Calculated properties

We ran r2SCAN on (O2)_i in low-density a-InGaZnO4 (ρ = 5.53 g cm⁻³) (EF = EC, O2 gas reference) (remark: a learned potential made the glass; not checked against measurements, and a related check on crystals missed; without dispersion) and found that its σ(E_f) across void-adjacent sites for q = 0 is 0.24 eV, its σ(E_f) across void-adjacent sites for q = -1 is 0.31 eV and its σ(E_f) across void-adjacent sites for q = -2 is 0.42 eV.